Calculated properties

amorphous InGaZnO4, O atom (bonded to 1 In, 1 Ga and 1 Zn; 3.30 Å from the defect) at interstitial H (charge -1; as a hydroxyl; nearest metals Ga at 2.4 Å, Zn at 2.6 Å, In at 2.8 Å, Ga at 3.1 Å and Zn at 3.3 Å)
functional: r2SCAN
remark: not checked against measurements; a learned potential made the glass; metals trap two of the electrons, and in HSE06 such forms are almost never as stable as charge +1; includes a lasting rearrangement of the glass; without the cell's charged background, about 0.2 eV higher per unit of positive charge; with the core hole its sign may differ
O 1s BE shift (initial state only) vs. mean O BE of the defect-free film: -0.63 eV
initial-state contribution to the O 1s binding energy shift, referenced to the same atom with no defect present: -0.48 eV

In-Ga-Zn oxide (amorphous, 1:3:2 metal atomic ratio), O atom (bonded to 3 Ga and 1 Zn; 2.55 Å from the defect) at an O vacancy (charge +2; the missing O was bonded to 3 Ga; nearest metals Ga at 2.3 Å, Ga at 2.6 Å, Ga at 2.8 Å, Ga at 2.8 Å and Zn at 2.9 Å)
functional: r2SCAN
remark: not checked against measurements; a learned potential made the glass; without the cell's charged background, about 0.2 eV higher per unit of positive charge; with the core hole its sign may differ
O 1s BE shift (initial state only) vs. mean O BE of the defect-free film: 0.39 eV
initial-state contribution to the O 1s binding energy shift, referenced to the same atom with no defect present: 0.22 eV

In-Ga-Zn oxide (amorphous, 2:1:2 metal atomic ratio), O atom (bonded to 3 In and 1 Ga; 2.85 Å from the defect) at an O vacancy (charge 0; the missing O was bonded to 2 In, 1 Ga and 1 Zn; nearest metals Zn at 1.5 Å, In at 1.9 Å, Ga at 2.5 Å, In at 2.6 Å and Zn at 3.1 Å)
functional: r2SCAN
remark: not checked against measurements; a learned potential made the glass; with the core hole its sign may differ
O 1s BE shift (initial state only) vs. mean O BE of the defect-free film: 0.28 eV
initial-state contribution to the O 1s binding energy shift, referenced to the same atom with no defect present: 0.15 eV

a-In-Zn-O (cation ratio In:Zn = 2:1), O atom (bonded to 3 In and 1 Zn; 3.61 Å from the defect) at interstitial H (charge -1; as a hydroxyl; nearest metals Zn at 2.2 Å, In at 2.6 Å, Zn at 2.9 Å, In at 3.1 Å and In at 3.1 Å)
functional: r2SCAN
remark: not checked against measurements; a learned potential made the glass; the structure isn't a minimum in HSE06; it may ionize in a larger cell; metals trap two of the electrons, and in HSE06 such forms are almost never as stable as charge +1; includes a lasting rearrangement of the glass; without the cell's charged background, about 0.2 eV higher per unit of positive charge; with the core hole its sign may differ
O 1s BE shift (initial state only) vs. mean O BE of the defect-free film: 0.59 eV
initial-state contribution to the O 1s binding energy shift, referenced to the same atom with no defect present: 0.04 eV

amorphous In-Zn oxide (In:Zn = 1:3), O atom (neighbours In at 2.05 Å (which has 4 O), Zn at 2.12 Å (4 O), Zn at 2.14 Å (5 O), Zn at 2.19 Å (5 O); 2.74 Å from the defect) at an O vacancy (charge 0; the missing O was bonded to 1 In and 3 Zn; nearest metals In at 1.7 Å, Zn at 1.8 Å, Zn at 1.9 Å, Zn at 2.3 Å and Zn at 3.4 Å)
functional: r2SCAN
remark: not checked against measurements; a learned potential made the glass; with the core hole its sign may differ
O 1s BE shift (initial state only) vs. mean O BE of the defect-free film: 0.34 eV
initial-state contribution to the O 1s binding energy shift, referenced to the same atom with no defect present: 0.38 eV

In-Ga-Zn oxide (amorphous, 2:2:1 metal atomic ratio), O atom (bonded to 2 In and 1 Ga; 2.97 Å from the defect) (the higher in shift of 2 such) at interstitial H (charge -1; as H on metal; nearest metals In at 1.9 Å, In at 2.0 Å, In at 2.8 Å, In at 3.1 Å and In at 3.4 Å)
functional: r2SCAN
remark: not checked against measurements; a learned potential made the glass; usually not the lowest form at this charge; without the cell's charged background, about 0.2 eV higher per unit of positive charge; with the core hole its sign may differ
O 1s BE shift (initial state only) vs. mean O BE of the defect-free film: -0.42 eV
initial-state contribution to the O 1s binding energy shift, referenced to the same atom with no defect present: 0.01 eV

In-Ga-Zn oxide (amorphous, 1:4:1 metal atomic ratio), O atom (neighbours Ga at 1.83 Å (which has 4 O), Ga at 1.83 Å (4 O), Zn at 1.90 Å (4 O)), defect-free, quenched sample 1
functional: r2SCAN
remark: not checked against measurements; a learned potential made the glass
O 1s BE shift (initial state only) vs. mean O BE of the defect-free film: 0.23 eV

In-Ga-Zn oxide (amorphous, 1:1:4 metal atomic ratio), O atom (bonded to 4 Zn; 3.21 Å from the defect) at an O vacancy holding one H (charge +1; as H on metal; the missing O was bonded to 1 In, 1 Ga and 2 Zn; nearest metals Ga at 1.9 Å, Zn at 2.0 Å, In at 2.5 Å, Zn at 2.6 Å and Zn at 3.3 Å)
functional: r2SCAN
remark: not checked against measurements; a learned potential made the glass; without the cell's charged background, about 0.2 eV higher per unit of positive charge; with the core hole its sign may differ
O 1s BE shift (initial state only) vs. mean O BE of the defect-free film: -0.12 eV
initial-state contribution to the O 1s binding energy shift, referenced to the same atom with no defect present: 0.13 eV